{"formula": "AlBN2", "sg": "Pmc21", "case": "-1% biaxial strain in the (001) plane", "xc": "DFT-r2SCAN", "mean atomic volume [Å^3/atom]": 7.9}
{"formula": "ordered Ta0.5Nb0.5CoSi", "sg": "P-4m2", "case": "-0.75% biaxial strain in the (001) plane", "xc": "DFT-PBEsol", "mean atomic volume [Å^3/atom]": 14.3}
{"formula": "AgInSeTe", "sg": "Cc", "xc": "DFT-PBEsol", "mean atomic volume [Å^3/atom]": 30.0}
{"formula": "TaRu5Si4", "sg": "P4/mmm", "xc": "rMS-RPBEl", "mean atomic volume [Å^3/atom]": 13.0}